formula  case  functional  remark  result
Ga-site-doped GaSb (F-43m) with 2.7×10²⁰ Zn atoms per cm³ (1.56% of that sublattice)  periodically repeated neutral impurity, at the pure host's r2SCAN+rVV10 lattice constants, SOC not included  LAK on r2SCAN geometries  not checked against measurements  ΔEV on doping (host-core aligned) 0.042 eV; spectral weight retained by the valence band edge 98 %; Zn character of the VBM 0.8 %; energy shift of the bottom of the conduction band on doping, with the cores of the host atoms lined up 0.029 eV; band-unfolding weight of the CBM state 98 %; projection of the CBM state onto Zn 0.2 %
O-doped 4H-SiC (P6₃mc, 1.56% of C sites substituted, 7.6×10²⁰ cm⁻³)  ordered neutral k-site dopants, 4 Si neighbors, undoped-host lattice (r2SCAN), site sym. m, w/o SOC  LAK on r2SCAN geometries  not checked against measurements; another form is close in energy, and other methods may prefer it  ΔEV on doping (host-core aligned) -0.042 eV; spectral weight retained by the valence band edge 94 %; O character of the VBM 0.7 %; energy shift of the bottom of the conduction band on doping, with the cores of the host atoms lined up 0.014 eV; band-unfolding weight of the CBM state 76 %; projection of the CBM state onto O 0.2 %
Ta-doped cubic SrTiO₃ (Pm-3m) with 3.7% of the Ti sites substituted (6.2×10²⁰ cm⁻³)  periodic dopants in charge state q = 0, undoped lattice parameters from r2SCAN, w/o SOC  r²SCAN  not checked against measurements; forms that distort the whole host were lower  ΔEV on doping (host-core aligned) -0.046 eV; spectral weight retained by the valence band edge 100 %; Ta character of the VBM 0.0 %; energy shift of the bottom of the conduction band on doping, with the cores of the host atoms lined up 0.029 eV; band-unfolding weight of the CBM state 99 %; projection of the CBM state onto Ta 2.1 %
In-site-doped InAs (F-43m) with 5.6×10²⁰ Mn atoms per cm³ (3.12% of that sublattice)  periodically repeated neutral impurity, at the pure host's r2SCAN+rVV10 lattice constants, SOC not included  r²SCAN  not checked against measurements  ΔEV on doping (host-core aligned) 0.054 eV; spectral weight retained by the valence band edge 88 %; Mn character of the VBM 6.6 %; valence-band-edge spin splitting ΔEv (minority − majority) -0.241 eV; energy shift of the bottom of the conduction band on doping, with the cores of the host atoms lined up 0.093 eV; band-unfolding weight of the CBM state 97 %
2H-CdS (P6₃mc) doped with Br at 6.25% of the S sites (1.2×10²¹ Br per cm³)  periodically repeated neutral impurity, at the pure host's r2SCAN+rVV10 lattice constants, SOC not included  r²SCAN  not checked against measurements  ΔEV on doping (host-core aligned) -0.039 eV; spectral weight retained by the valence band edge 87 %; Br character of the VBM 0.5 %; energy shift of the bottom of the conduction band on doping, with the cores of the host atoms lined up -0.112 eV; band-unfolding weight of the CBM state 99 %; projection of the CBM state onto Br 1.8 %
Zn-site-doped ZnSe (F-43m) with 6.9×10²⁰ Al atoms per cm³ (3.12% of that sublattice)  periodic dopants in charge state q = 0, undoped lattice parameters from r2SCAN, w/o SOC  LAK on r2SCAN geometries  not checked against measurements  ΔEV on doping (host-core aligned) -0.065 eV; spectral weight retained by the valence band edge 97 %; Al character of the VBM 0.1 %; energy shift of the bottom of the conduction band on doping, with the cores of the host atoms lined up -0.061 eV; band-unfolding weight of the CBM state 99 %; projection of the CBM state onto Al 2.1 %
In-site-doped InAs (F-43m) with 5.6×10²⁰ Ga atoms per cm³ (3.12% of that sublattice)  periodically repeated neutral impurity, at the pure host's r2SCAN+rVV10 lattice constants, SOC not included  r²SCAN  not checked against measurements  ΔEV on doping (host-core aligned) -0.007 eV; spectral weight retained by the valence band edge 99 %; Ga character of the VBM 0.5 %; energy shift of the bottom of the conduction band on doping, with the cores of the host atoms lined up -0.033 eV; band-unfolding weight of the CBM state 99 %; projection of the CBM state onto Ga 2.0 %
Te-substituted InGaZnO₄ (R3m, 11.1% of the In sublattice, 1.4×10²¹ cm⁻³)  crystalline, Ga and Zn in distinct layers, ordered neutral dopants, lattice constants fixed at pristine r2SCAN values, dopant site symmetry m, SOC neglected  HSE06 on r2SCAN geometries  not checked against measurements; another form is close in energy, and other methods may prefer it  ΔEV on doping (host-core aligned) 0.018 eV; spectral weight retained by the valence band edge 99 %; Te character of the VBM 0.0 %; energy shift of the bottom of the conduction band on doping, with the cores of the host atoms lined up 0.153 eV; band-unfolding weight of the CBM state 77 %; projection of the CBM state onto Te 7.1 %
germanium (space group Fd-3m) substitutionally doped with selenium to 6.8×10²⁰ atoms/cm³ (1.56 atomic percent)  non-SOC calculation, ordered array of neutral impurities, host at its undoped r2SCAN lattice constants, conduction band edge defined at L  HSE06 on r2SCAN geometries  not checked against measurements; its carriers are neither clearly free nor bound  ΔEV on doping (host-core aligned) -0.113 eV; spectral weight retained by the valence band edge 96 %; Se character of the VBM 1.8 %
MoS₂ (2H polytype, P63/mmc) containing 3.7×10²⁰ O atoms per cm³ on 1% of its S lattice sites  bulk layered compound, periodic impurities in the neutral charge state, lattice vectors from r2SCAN+rVV10 before doping, SOC off  TASK on r2SCAN+rVV10 geometries  not checked against measurements  ΔEV on doping (host-core aligned) 0.012 eV; spectral weight retained by the valence band edge 99 %; O character of the VBM 0.5 %; energy shift of the bottom of the conduction band on doping, with the cores of the host atoms lined up 0.013 eV; band-unfolding weight of the CBM state 98 %; projection of the CBM state onto O 0.2 %
Ga-site-doped GaSb (F-43m) with 2.7×10²⁰ Mg atoms per cm³ (1.56% of that sublattice)  periodically repeated neutral impurity, at the pure host's r2SCAN+rVV10 lattice constants, SOC not included  LAK on r2SCAN geometries  not checked against measurements  ΔEV on doping (host-core aligned) 0.035 eV; spectral weight retained by the valence band edge 98 %; Mg character of the VBM 0.2 %; energy shift of the bottom of the conduction band on doping, with the cores of the host atoms lined up 0.032 eV; band-unfolding weight of the CBM state 96 %; projection of the CBM state onto Mg 0.0 %
2H-phase MoSe₂ (P63/mmc) with 6.25% substitution of F for Se (dopant density 2.0×10²¹ cm⁻³)  bulk layered material, dopants in the neutral charge state, periodically repeated, pristine-host r2SCAN+rVV10 cell, Cs (m) point symmetry at the dopant site, without SOC  LAK on r2SCAN+rVV10 geometries  not checked against measurements; another form is close in energy, and other methods may prefer it  ΔEV on doping (host-core aligned) -0.039 eV; spectral weight retained by the valence band edge 94 %; F character of the VBM 0.6 %; valence-band-edge spin splitting ΔEv (minority − majority) 0.052 eV; energy shift of the bottom of the conduction band on doping, with the cores of the host atoms lined up 0.006 eV; band-unfolding weight of the CBM state 60 %